DFT results

MgCd3S3Te (space group Amm2, orthorhombic)
functional: PBEsol
average volume per atom: 21.2 Å^3/atom

SnSi3O6 (space group R-3, rhombohedral)
functional: r2SCAN+rVV10
theoretical energy band gap: 1.35 eV

ZrTa3Si2 (space group Fmm2)
functional: MACE-MPA-0 (machine-learned potential)
G_Hill: 99.70 GPa
aggregate Young's modulus Y (VRH): 256.8 GPa
Poisson's ratio (Voigt–Reuss–Hill average): 0.288
longitudinal sound velocity vl (polycrystalline): 5.443 km/s
polycrystalline transverse sound velocity: 2.971 km/s
elastic Debye temperature θD: 384.3 K

L12 GaPt3, +6.75% shear strain between [110] and [001]
functional: PBEsol
density of states within about 0.2 eV of the Fermi energy: 0.639 states/eV per atom
average vF: 3.593 10⁵ m/s
strain energy: 23.40 meV per atom
stress in shear: 7.491 GPa

GaInS3 (space group P6_1, hexagonal), at 3 GPa
functional: r2SCAN
remark: doubtful
effective mass of electrons: 0.25 m_e

Li7Co (space group Fm-3m, cubic)
functional: r2SCAN
remark: not the ground state; doubtful
average volume per atom: 17.7 Å^3/atom

InRh2Nb2 (space group I4/mmm, tetragonal)
functional: PBEsol
density of states within about 0.2 eV of the Fermi energy: 0.936 states/eV per atom

CuYS2 (space group C2/m, monoclinic)
functional: HSE12s
theoretical energy band gap: 2.69 eV

Rb2Sn2AsBi (space group P3m1, trigonal)
functional: SevenNet-l3i5 (machine-learned potential)
remark: without LO-TO splitting
highest optical phonon frequency at Γ: 153 cm-1

Al2Co8MoNb (space group P3m1, trigonal)
functional: HSE06
total magnetic moment per atom: 1.39 Bohr magnetons per atom

Cr2Hf2C3 (space group R3m), +1% biaxial strain in the (10-10) plane
functional: r2SCAN
remark: doubtful: the average over energy may be far from the value at the Fermi level itself, and can even change the other way
density of states within about 0.2 eV of the Fermi energy: 0.251 states/eV per atom

C6H6N2O2S (space group P-1)
functional: HSE06+D3(BJ)
theoretical energy band gap: 3.68 eV

chalcopyrite InAgTe2, +1% biaxial strain in the (100) plane, other dimensions held
functional: HSE06
theoretical energy band gap: 0.95 eV
experiment: unstrained InAgTe2 (I-42d): band gap 1.0 eV

Zn3FeS4 (space group I-42m)
functional: PBEsol+DMFT
maximum dynamically screened moment of a d shell in the paramagnetic state: 3.400 Bohr magnetons
largest instantaneous d-shell moment m_inst: 3.466 Bohr magnetons

RhNiAl3 (space group P3m1, trigonal)
functional: rSCAN
average volume per atom: 14.4 Å^3/atom

LiVPtHg (space group F-43m)
functional: optB88-vdW
heat of formation: -0.11 eV atom⁻¹

Zn4HgS5 (space group I-4, tetragonal)
functional: PBEsol
heat of formation: -0.68 eV atom⁻¹

InPbCsCl6 (space group P312, trigonal)
functional: MACE-MPA-0 (machine-learned potential)
elastic constant C44: 3.85 GPa
Poisson's ratio (Voigt–Reuss–Hill average): 0.320
longitudinal sound velocity vl (polycrystalline): 2.175 km/s
polycrystalline transverse sound velocity: 1.120 km/s
elastic Debye temperature θD: 109.4 K

CrB-type ScSi (space group Cmcm, orthorhombic), +3% biaxial strain in the (100) plane
functional: PBEsol
average volume per atom: 18.3 Å^3/atom

MoWS3Se, 2D sheet, -2% uniaxial strain in its plane, at right angles to a shortest lattice vector
functional: HISS
effective mass of electrons: 0.37 m_e

SnZnO3 (space group R32, rhombohedral)
functional: rigid-ion Morse (force field)
G_Hill: 75.61 GPa
aggregate Young's modulus Y (VRH): 196.0 GPa
elastic constant C11: 268.7 GPa
elastic constant C12: 112.7 GPa
elastic constant C13: 97.62 GPa
elastic constant C33: 285.7 GPa

W4Nb5 (space group P-3m1)
functional: SG4
density of states within about 0.2 eV of the Fermi energy: 0.710 states/eV per atom

SmS2 (space group P2_1/c, monoclinic)
functional: rVV10
minimum nearest-neighbour distance for Sm: 2.844 Å

Mg4KPAs2 (space group P4/mmm, tetragonal)
functional: PBEsol
remark: doubtful
effective mass of electrons: 0.39 m_e

Ti2WSe6 (space group P-31m, trigonal)
functional: TM
average volume per atom: 21.3 Å^3/atom

PtNa2C6N6 (space group P-31m, trigonal), +1.5% biaxial strain in the (0001) plane, other dimensions held
functional: PBEsol
theoretical minimum direct band gap: 5.663 eV

HfInNaF6 (space group P312, trigonal), +3% biaxial strain in the (10-10) plane
functional: r2SCAN
effective mass of electrons: 0.74 m_e

Sn3Au3CoIn2 (space group P3m1, trigonal)
functional: SevenNet-l3i5 (machine-learned potential)
remark: not the ground state; doubtful: it relaxed to a cell whose proportions differ from the given one's by over 8%
heat of formation: -0.05 eV atom⁻¹

ZnCdMgS3 (space group P6_3mc, hexagonal)
functional: PBEsol
elastic Debye temperature θD: 281.9 K

AlCu3Mn2 (space group P4mm, tetragonal)
functional: PBEsol
heat of formation: 0.07 eV atom⁻¹

Al4CuPt5 (space group P4/mmm, tetragonal)
functional: BEEF-vdW
heat of formation: -0.82 eV atom⁻¹

BiMnRbCl6 (space group P312, trigonal)
functional: PET-OMat-S (machine-learned potential)
remark: without LO-TO splitting
highest optical phonon frequency at Γ: 244 cm-1